Computed values

Ta5W3(103) surface [P4/mmm] / r²SCAN+rVV10 / surface energy σ 3.41 J/m²
YRh2 [Fd-3m] / r2SCAN / bulk modulus K 167 GPa
sulvanite-type copper niobium selenide / ensemble Monte Carlo (on r²SCAN's valleys corrected by HSE06) / peak electron drift velocity 0.35 10⁷ cm/s / field strength at which the electron drift velocity rises to 90% of its maximum 57 kV/cm / Monte Carlo electron mobility along the field 99 cm²/Vs / ensemble-averaged electron energy at a field strength of 20 kV/cm 0.047 eV / electron v_avg from x = 0 to 50 nm under an applied field of 20 kV/cm 0.16 10⁷ cm/s / drift velocity of electrons in an electric field of 20 kV/cm 0.168 10⁷ cm/s
Ti3MoC4 [R-3m] / r2SCAN / net magnetization 0.00 μB per atom
Zr3GaN(130) surface [Cmcm] / r2SCAN / E_vac − EF 3.77 eV
Dy2V2O7 [Fd-3m] / HSE06 (remark: 4f moments left out) / largest local moment 0.83 Bohr magnetons / saturation magnetisation μ_0M_s 0.19 T / energy gain of the FM state over the most stable alternative spin configuration 5 meV per magnetic atom
ThNbSi3 [P63/mmc], (30-31) surface / r2SCAN / surface energy σ 1.69 J/m²
Cu2FeGeS4 [Pmn21] / r2SCAN / bulk modulus K 81 GPa
Bi4InTe7 [P-3m1] / r²SCAN+rVV10 / net magnetization 0.00 μB per atom
Hf2Pt3 [I4/mmm] / r2SCAN / ρ_calc 17.76 g/cm³ / ΔE vs. competing phases 15 meV atom⁻¹ / E_coh per atom 7.14 eV/atom / density of states at the Fermi energy 0.40 per eV per atom
Li10BaMg2 [Fmmm] / r²SCAN, harmonic / lowest Γ-point optical phonon frequency (r2SCAN, negative if imaginary) 68 cm⁻¹ / r2SCAN frequency of the highest-lying Γ phonon before the LO-TO correction 354 cm⁻¹ / r2SCAN frequency of the softest cell-doubling mode (imaginary shown as negative) 27 cm⁻¹ / largest imaginary phonon frequency (r2SCAN, given as negative, 0 if none) 0 cm⁻¹ / maximum phonon frequency (r2SCAN) 356 cm⁻¹ / ⟨ωph⟩ (r2SCAN) 193 cm⁻¹
ErPdIn [P-62m] / r2SCAN (remark: 4f moments left out) / net magnetization 0.00 μB per atom
Ti4SiN2 [Cmcm] / PBEsol / formation energy -1.45 eV/atom
CaMg4Ag2 [P4_2/mnm] / r2SCAN / atomic volume 22.6 Å^3/atom
Ba2MgGe2O7 [P-42_1m] / r²SCAN+U / shear modulus G 37 GPa / elastic modulus (E) 96 GPa
MgHgZn2S4 [I-42m] / r2SCAN / max. principal κL (300 K, BTE, r2SCAN) 3.88 W m-1 K-1
Pa3Au4Zn2 [C2/m], (001) surface / r²SCAN+rVV10 / E_vac − EF 3.77 eV
NiGeTeO6 [P4_2nm], double counting: following, bands: r2scan, kelvin: 600, wavelength: 633 / r²SCAN+DMFT at 600 K with no U on the anions, paramagnetic, at long wavelengths / long-wavelength refractive index from DMFT 2.17
VB2O4 [C2/c] / r²SCAN+U+rVV10 / largest local moment 2.17 Bohr magnetons / saturation magnetisation μ_0M_s 0.00 T / energy gain of the FM state over the most stable alternative spin configuration -246 meV per magnetic atom
In2TeS2 [I4_1md] / r²SCAN+rVV10 / dh 1.2 pC/N / algebraically smallest principal piezoelectric strain constant under a polar-axis field -4.8 pC/N / maximum shear-mode piezoelectric charge coefficient 11.9 pC/N / k²_max (thickness-shear mode) 2.9 %
K3EuV2O8 [P2_1/m] / HSE06 / calculated energy gap 3.22 eV
Ca3ZnO4 [Cm] / r2SCAN / formation energy -2.67 eV/atom
Tb2Fe3Al [R-3m] / r2SCAN (remark: 4f levels left out) / calculated energy gap 0.00 eV
Dy2NiPtO6 [P2_1/c], temperature: 300 / Boltzmann equation in PET-OMat, on a structure that the potential relaxed and DFT didn't (remark: without scattering by spins) / average κL at 300 K (MLIP, BTE) 3.38 W m-1 K-1 / κL along the highest-κL direction (BTE, MLIP, 300 K) 3.89 W m-1 K-1 / lattice contribution to the thermal conductivity at 300 K, minimized over direction (Boltzmann equation, ML interatomic potential) 3.05 W m-1 K-1 / mean phonon thermal conductivity κph at 300 K for isotopically pure material (Boltzmann transport, machine-learned force field) 3.39 W m-1 K-1 / BTE-calculated a-axis lattice thermal conductivity κL at T = 300 K using a machine learning potential (MLP) 3.11 W m-1 K-1 / MLIP-based phonon thermal conductivity in the b direction at 300 K from Boltzmann transport theory 3.89 W m-1 K-1